Computed values

| Crystal | Space group | System | Method | Remark | Result |
|---|---|---|---|---|---|
| Ta5Ge3B | P63/mcm | (11-20) surface | r2SCAN+rVV10 | - | work function 4.53 eV |
| Ti2CdC | P63/mmc | - | DFT-r2SCAN | - | mass density 6.13 g/cm³; decomposition energy ΔEd (compound minus competing phases) 14 meV per atom; cohesive energy (E_coh) 5.14 eV per atom; electronic density of states at the Fermi level N(EF) 0.46 per eV per atom |
| MnAu4(121) surface | I4/m, no. 87 | - | DFT-r2SCAN | - | γ_surf 1.02 J m-2 |
| Y4AsTe3 | Cmmm, no. 65 | - | DFT-r2SCAN | - | net spin moment 0.00 μ_B/atom |
| PrSnGe | Cmcm | (010) surface | DFT-r2SCAN | - | r2SCAN molecular adsorption energy of N2 -0.64 eV |
| Hf4ZrN4 | C2/m, no. 12 | - | DFT-r2SCAN | - | theoretical Eg 0.00 eV |
| Cu2HgSiS4 | Pmn21, no. 31 | - | DFT-r2SCAN | - | volume per atom 19.2 Å³ per atom |
| LaNi6Ge4 | P-6m2 | - | DFT-r2SCAN | - | bulk elastic modulus 155 GPa |
| LiCoAsO4 | Pnma | - | r2SCAN+rVV10 | - | volume per atom 10.6 Å³ per atom |
| Rh6CuIn5(010) surface | Cmmm, no. 65 | slab: large | DFT-r2SCAN | - | r2SCAN-calculated oxygen adsorption energy ΔE_O 1.04 eV |
| Mg26NiSe27 | Fm-3m | - | B3LYP | the magnetic order is undecided | net spin moment 0.04 μ_B/atom |
| α-quartz-type BeF2(10-10) surface | - | - | r2SCAN+rVV10 | - | γ_surf 1.03 J m-2 |
| Mn2NiPtSb2 | R3m, no. 160 | - | DFT-r2SCAN | - | heat of formation -0.48 eV per atom |
| Ba7ScW8O32 | P1, no. 1 | - | B3LYP | - | mass density 6.00 g/cm³; decomposition energy ΔEd (compound minus competing phases) 67 meV per atom |
| Ti6Ni2N | C2/m, no. 12 | - | DFT-r2SCAN | - | mass density 5.51 g/cm³; decomposition energy ΔEd (compound minus competing phases) 34 meV per atom; cohesive energy (E_coh) 5.34 eV per atom; electronic density of states at the Fermi level N(EF) 0.80 per eV per atom |
| SbSiTe3 | R-3, no. 148 | - | DFT-HSE06 | - | net spin moment 0.00 μ_B/atom |